monoclinic hafnium oxide (space group P2₁/c), Se-on-O substitution (Se_O), charge +3, spin 1/2, on the O site with 3 Hf at a mean 2.08 Å, about C1 symmetry, nucleus: Hf with 6 O at 2.00 to 2.30 Å and 1 Se at 2.55 Å, 2.55 Å from the atom with the most spin by HSE (remark: this charge is never the stable one; the isotropic part lacks core polarization) => isotropic hyperfine coupling constant of ¹⁷⁷Hf -8.02 MHz, axial part (A∥ − A_iso)/2 of the ¹⁷⁷Hf hyperfine tensor 0.73 MHz